Simulation summary

AM05 gives a neutral B self-interstitial in RuB2 [Pmmn] (24-atom supercell, B-rich conditions) (remark: doubtful: it includes the strain energy of another functional's geometry) an E_f of 2.5 eV. DFT (PBE) predicts that InGa3SbAs3 [Amm2] has a frequency of the highest optical mode at Γ in the computed cell of 230.8 cm⁻¹ and a mixing energy relative to InGa3Sb4 and InGa3As4 in the Amm2 structure of 42.74 meV/atom. DFT (PBEsol) gives Cs3TlSn2Cl12 [P-4m2] an average ε∞ of 3.204 and a n_avg (long-wavelength limit, mean over directions) of 1.790. DFT (PBEsol) gives a thin (010)-oriented layer of SrCl2 (~13 Å thick, outermost Cl replaced by I) a mean nearest-neighbour distance of 2.907 angstrom, a vertical height h between the lowest and highest atoms of 12.87 angstrom and a substituent–host nearest-neighbor distance in the film of 3.150 angstrom.